{"compound": "interstitial oxygen near the interface between amorphous ZrO₂ and the underlying amorphous Al₂O₃", "system": "4.4 Å into the amorphous ZrO2 from interface 2, bonded to 2 O + 1 Zr at charge +2, bonded to 3 Zr at charge -2, Fermi level at the VBM of amorphous ZrO2, against O2 molecules", "method": "r2SCAN", "remark": "one site in one model; includes a wider rearrangement of the stack; the defect moves or rebonds away from this site; its depth differs with its charge; not checked against measurements", "E_f (q = -2) [eV]": 2.75}
{"compound": "zircon (ZrSiO₄)", "system": "zinc-on-silicon substitution (ZnSi)", "method": "r2SCAN", "QTAIM charge of the Zn atom with the defect in the -2 charge state [e]": 1.34}
{"compound": "C on Si's site near the interface of nitrided SiO2 on the polar faces of 4H-SiC", "system": "1.1 Å into the 4H-SiC from interface 2, the C face, (000-1), of 4H-SiC against nitrided SiO2, at a site bonded to 2 C + 2 N", "method": "HSE06", "remark": "one site in one model; includes a wider rearrangement of the stack; this method missed its lab check; includes rebonding", "ε_vert(-1 → 0) − E_VBM of 4H-SiC [eV]": 0.47, "energy gained by relaxing the defect in charge state 0 from the geometry of charge state -1 [eV]": 1.33, "mass-weighted distortion ΔQ (0/-1) [amu^½ Å]": 7.0}
{"compound": "α-cristobalite SiO₂(101) surface with 4.9 single silanol groups/nm²", "system": "reaction O-H* + Si2Cl6 + H2O → O-Si(SiCl3)Cl2* + HCl + H2O (first ligand exchange; SiCl3 = trichlorosilyl), calculated in a cell of 1.63 square nanometers", "method": "HSE06-D3(BJ)//r2SCAN+rVV10", "calculated thin-slab band gap including surface states before the reaction [eV]": 7.75, "position of the slab's highest filled level on the vacuum scale prior to the reaction step [eV]": -9.20, "lowest unoccupied energy level of the starting slab with respect to vacuum [eV]": -1.44, "calculated gap between the highest occupied and lowest unoccupied levels of the reacted thin slab (surface states included, any gaseous product removed) [eV]": 6.90, "post-reaction HOMO level of the slab relative to E_vac (any gaseous by-product removed) [eV]": -8.40, "energy of the slab's lowest unoccupied state relative to the vacuum level after reaction and removal of any gas-phase product [eV]": -1.50}
{"compound": "grain-boundary diffusion of Mg along the (101̄2)[12̄10] symmetric tilt boundary of hcp Ru", "method": "PBEsol", "remark": "the same calculation in r2SCAN missed its lab check; may depend on the cell's width", "migration activation energy E_m of interstitial(cy) Mg parallel to [101̄1̄] [eV]": 3.01}
{"compound": "amorphous In-Zn oxide (In:Zn = 1:1)", "system": "In atom (bonded to 5 O; 2.90 Å from the defect) at interstitial H (charge -1; as a hydroxyl; nearest metals In at 2.6 Å, Zn at 2.6 Å, In at 2.6 Å, In at 2.9 Å and Zn at 2.9 Å)", "method": "LAK on r2SCAN geometries", "remark": "such values missed their lab check, which had only other elements; a learned potential made the glass; metals trap two of the electrons, and in HSE06 such forms are almost never as stable as charge +1; includes a lasting rearrangement of the glass", "¹¹⁵In NQCC (C_Q) [MHz]": 364}
{"compound": "sapphire (Al₂O₃)", "system": "carbon–fluorine complex (CO–FO), lowest-energy configuration for each charge state", "method": "DD-r2SCAN", "remark": "the supercell may bias an open shell's anisotropy; not checked against measurements", "P_min (q = 0), lowest principal value of the elastic dipole tensor P_ij (P > 0 for expansion) [eV]": 8.3, "second-largest principal component of the elastic dipole tensor for charge state 0 (positive if the defect expands the lattice) [eV]": 11.7, "maximum eigenvalue of the elastic dipole tensor P_ij for q = 0 (positive = expansive) [eV]": 18.6}
{"compound": "short-circuited Pt(111)/wurtzite Al₀.₈₆B₀.₁₄N(0001)/Pt(111) capacitor", "system": "monodomain ferroelectric 8 cation layers thick, fcc Pt strained to be commensurate with it, less abundant cation ordered into zigzag chains, sharp interfaces", "method": "LDA on r2SCAN+rVV10 geometries", "remark": "the same calculation in HSE06 missed its lab check; an electrode reconstructed", "E_C − E_F at the interface that the polarisation points away from [eV]": 3.44, "electron Schottky barrier height with polarization pointing toward the interface [eV]": 3.38, "depth of the valence-band maximum below the electrode Fermi level (P away from the interface) [eV]": 1.12, "φ_Bp at the interface where P points from the film into the electrode [eV]": 1.18}
{"compound": "zinc-blende GaP", "space_group": "No. 216", "system": "tin-on-phosphorus substitution (SnP), lowest-energy configuration for each charge state", "method": "DD-r2SCAN", "remark": "not checked against measurements", "relaxation volume at charge -1, Fermi level at the top of the valence band [Å³]": 15.3, "relaxation volume at charge -1, Fermi level at the bottom of the conduction band [Å³]": 18.2, "formation energy shift per percent of tensile biaxial (001) strain, q = -1, at E_F = E_V [meV/%]": -99, "strain derivative of the defect formation energy under uniaxial tension along [110], charge state -1, Fermi level at the VBM [meV/%]": -49}
{"compound": "step cyclo[CH(SiCl)CHCHCHCH]* → (C5H5)* + SiCl* on Sc/Si-terminated ScSi(010) (axes c < a < b)", "method": "harmonic transition-state theory on RPBE//rev-vdW-DF2", "remark": "the path may rise further; only an estimate, as no saddle converged", "log10 k_fwd (s⁻¹) at 200 °C": 6.2, "log10 k_fwd (s⁻¹) at 300 °C": 7.1, "log10 k_fwd (s⁻¹) at 400 °C": 7.7}
{"compound": "indium zinc oxide (amorphous, 1 In per 3 Zn)", "system": "Zn atom (bonded to 5 O; 3.41 Å from the defect) at an O vacancy holding one H (charge -1; as H on metal; the missing O was bonded to 2 In and 2 Zn; nearest metals Zn at 1.9 Å, In at 1.9 Å, Zn at 2.1 Å, In at 2.4 Å and Zn at 2.7 Å)", "method": "r2SCAN", "remark": "not checked against measurements; a learned potential made the glass; it may ionize in a larger cell; metals trap two of the electrons, and in HSE06 such forms are almost never as stable as charge +1; without the cell's charged background, about 0.2 eV higher per unit of positive charge; with the core hole its sign may differ", "initial-state zinc 1s core-electron binding energy minus its mean value in the film without defects [eV]": -0.27, "initial-state Zn 1s core-level shift (CLS) from the same atom's binding energy in the pristine structure [eV]": -0.06}
{"compound": "gallium zinc oxide (amorphous, 1 Ga per 5 Zn)", "system": "O atom (bonded to 4 Zn; to 5 Zn without the defect; 2.56 Å from the defect) at an O vacancy (charge 0; the missing O was bonded to 1 Ga and 2 Zn; nearest metals Zn at 1.6 Å, Zn at 1.6 Å, Ga at 2.4 Å, Zn at 2.7 Å and Zn at 2.8 Å)", "method": "r2SCAN", "remark": "such values missed their lab check; a learned potential made the glass", "nuclear quadrupole coupling constant C_Q of ¹⁷O [MHz]": -1.91, "asymmetry parameter η of the electric field gradient tensor": 0.16}
{"compound": "wurtzite GaN", "system": "manganese–beryllium complex (Mn(Ga)–Beᵢ), defect charge +2, total spin 2, approximate point group Cs", "method": "r2SCAN on HSE06 geometries", "total spin population on the Be atoms [electrons]": 0.01, "total spin population on the Ga atoms [electrons]": 0.11, "total spin population on the Mn atoms [electrons]": 3.78, "total spin population on the N atoms [electrons]": 0.10}
{"compound": "gas-phase reaction Hf(N(CH3)2)3Cp + cyclo[NHSiH2NHSiH2] → Hf(NHSiH2NHSiH2N(CH3)2)(N(CH3)2)2Cp", "system": "second reactant: a molecular model of a silazane ring of two Si; surface modeled: silicon nitride", "method": "PBE0-D3(BJ)//ωB97X-D3(BJ)", "remark": "not checked against measurements; a structure keeps a stray imaginary mode", "reaction enthalpy ΔH_r (298 K) [kJ/mol]": -124.7}
{"compound": "amorphous In-Ga-Zn oxide (In:Ga:Zn = 5:1:6)", "system": "O atom (of a hydroxyl; neighbours Zn at 2.02 Å (which has 4 O), Zn at 2.04 Å (5 O), In at 2.42 Å (5 O); H at 0.981 Å; 0.98 Å from the defect) at interstitial H (charge -1; as a hydroxyl; nearest metals Zn at 2.3 Å, Zn at 2.6 Å, In at 2.7 Å, In at 2.9 Å and In at 2.9 Å)", "method": "HSE06 on r2SCAN geometries", "remark": "such values missed their lab check; a learned potential made the glass; it may ionize in a larger cell; metals trap two of the electrons, and in HSE06 such forms are almost never as stable as charge +1; includes a lasting rearrangement of the glass", "nuclear quadrupole coupling constant C_Q of ¹⁷O [MHz]": -5.60, "asymmetry parameter η of the electric field gradient tensor": 0.38}
{"compound": "gaseous Nb(O)HEt2", "system": "name: diethylhydridooxoniobium", "method": "binary-encounter-Bethe (BEB) theory on Hartree-Fock orbitals with an ωB97M-V threshold", "remark": "not checked against measurements", "electron-impact total ionization cross section (TICS) at 10 eV [Å²]": 0.184, "electron-impact total ionization cross section (TICS) at 12 eV [Å²]": 0.762, "electron-impact total ionization cross section (TICS) at 15 eV [Å²]": 2.24, "electron-impact total ionization cross section (TICS) at 20 eV [Å²]": 5.92, "electron-impact total ionization cross section (TICS) at 30 eV [Å²]": 11.4, "electron-impact total ionization cross section (TICS) at 50 eV [Å²]": 15.9}
{"compound": "monoclinic ZrO₂", "space_group": "No. 14", "system": "aluminum–chlorine complex (AlZr–ClO), charge +1, spin 1/2, on the O site with 3 Zr at a mean 2.09 Å, about C1 symmetry, nucleus: O with 3 Zr at 2.06 to 2.15 Å, 2.73 Å from the atom with the most spin", "method": "PBEsol on HSE06 geometries", "remark": "this charge is never the stable one", "isotropic hyperfine parameter a for ¹⁷O [MHz]": -1.31, "¹⁷O dipolar hyperfine coupling T (A∥ = a_iso + 2T) [MHz]": -4.92, "¹⁷O NQCC [MHz]": -0.34, "∫(ρ↑ − ρ↓) dV over the atom's Voronoi cell [electrons]": 0.029}
{"compound": "NiSi2", "space_group": "Fm-3m", "system": "dissolved In, rich limits set by the pure elements or spontaneous vacancies, ignoring other compounds", "method": "r2SCAN", "remark": "this method missed its lab check; this route is in doubt", "Ni-rich equilibrium activation enthalpy of diffusion via V_Si, with its most stable site as the zero of energy [eV]": 1.20, "equilibrium activation energy Q for diffusion via Si vacancies in the Si-rich limit, measured from its lowest-energy site [eV]": 1.36}
{"compound": "HfZrO₄", "space_group": "No. 7", "system": "lanthanum–hydrogen complex (La(Zr)–Hᵢ), polar orthorhombic phase, Hf and Zr in alternate (001) planes, charge -1, spin 1/2, about C1 symmetry, nucleus: Hf with 7 O at 2.04 to 2.25 Å, 3.46 Å from the atom with the most spin", "method": "DD-PBE0 on HSE06 geometries", "remark": "hardly checked against measurements for such a metal; this charge is never the stable one; the isotropic part lacks core polarization", "¹⁷⁷Hf isotropic hyperfine parameter a_iso [MHz]": 11.4, "dipolar ¹⁷⁷Hf hyperfine coupling constant T (A∥ = a_iso + 2T) [MHz]": -0.40}
{"compound": "unsupported (011) nanosheet comprising 12 cationic layers of orthorhombic Pca21-HfO₂", "system": "polar axis [001], no adsorbates", "method": "r2SCAN on r2SCAN+rVV10 geometries", "remark": "not checked against measurements; it may have no barrier to the lower form; only metastable", "E_vac at the face with positive polarisation charge referenced to E_vac at the face with negative polarisation charge [eV]": -3.52}
{"compound": "hydroxylated β-Ga2O3(010), with 5.8 terminal OH and 5.8 bridging OH per nm²", "system": "surface O atom (bonded to 2 H and Ga; donating an H bond to O; 0.1 Å below the adsorbate-free surface's top heavy atom) beside reacted acetylacetone (enol) (split into C5H7O2 (on Ga) and H (on O)), coverage 0.73 per nm²", "method": "r2SCAN ΔSCF on r2SCAN+rVV10 geometries", "remark": "its lab check passed, but had no case like this; other products may be lower", "O 1s binding energy (referenced to the vacuum level of the adsorbate-free surface, calibrated to one measured line) [eV]": 538.74, "O 1s BE shift from the substrate signal [eV]": 3.01, "initial-state term of ΔE_B(O 1s) relative to the substrate line [eV]": 1.69, "relaxation contribution to the O 1s chemical shift with respect to the substrate peak [eV]": 1.32}
{"compound": "zinc-blende CdS", "system": "iridium-on-cadmium substitution (IrCd)", "method": "HSE06", "closest iridium–sulfur distance, charge state +3 [Å]": 2.20, "off-centre displacement of the Ir atom at charge +3 [Å]": 0.03, "closest iridium–sulfur distance, charge state +2 [Å]": 2.26, "off-centre displacement of the Ir atom at charge +2 [Å]": 0.08, "closest iridium–sulfur distance, charge state +1 [Å]": 2.29, "off-centre displacement of the Ir atom at charge +1 [Å]": 0.01}
{"compound": "anatase TiO₂ (I41/amd) with Ge/(Ge+Ti) = 1.56% (4.6×10²⁰ cm⁻³)", "system": "periodic dopants in charge state q = 0, undoped lattice parameters from r2SCAN, w/o SOC", "method": "LAK on r2SCAN geometries", "remark": "not checked against measurements", "VBM energy of the doped crystal relative to the pristine VBM, after alignment at the host cores [eV]": 0.002, "unfolded spectral weight of the valence band maximum [%]": 100, "projection of the VBM state onto Ge [%]": 0.0, "ΔE_C on doping (host-core aligned) [eV]": 0.022, "Bloch character retained by the conduction band edge [%]": 98, "atom-projected weight of Ge at the conduction band edge E_C [%]": 0.0}
{"compound": "perovskite-phase SrHfO₃ with 2 neodymium substituted for strontium and 1 strontium vacancy for every 8 formula units", "system": "minimum-energy configuration among those sampled, fully optimized, Pm symmetry, a ≤ b ≤ c in pseudocubic notation, monodomain, clamped-cell response at 0 K", "method": "PBEsol", "remark": "not checked against measurements", "ε_r along a between E = −1 and +1 MV/cm": 28.1, "induced dipole moment per unit volume along a at 1 MV/cm (stiffer bias polarity) [μC/cm2]": 2.38, "energy-storage density W at E = 1 MV/cm (E ∥ a, stiffer sense) [J/cm³]": 1.18, "dielectric polarisation induced along a by a 1 MV cm⁻¹ field in the higher-permittivity sense [μC/cm2]": 2.41, "energy storage density (ESD) at 1 MV/cm in the softer of the ±a directions [J/cm³]": 1.20}